First-principles data

Formula; Symmetry; System; Functional; Length of the most stretched Ga–N bond at 0% shear strain [Å]; Length of the most stretched Ga–N bond at 1.4% shear strain [Å]; Length of the most stretched Ga–N bond at 3.5% shear strain [Å]; Length of the most stretched Ga–N bond at 7% shear strain [Å]; Length of the most stretched Ga–N bond at 10.5% shear strain [Å]; Length of the most stretched Ga–N bond at 14% shear strain [Å]
gallium nitride; P6_3mc; B4 structure, fully relaxed (pure) shear in the (10-11)[-12-10] system; r2SCAN; 1.949; 1.952; 1.958; 1.969; 1.979; 1.992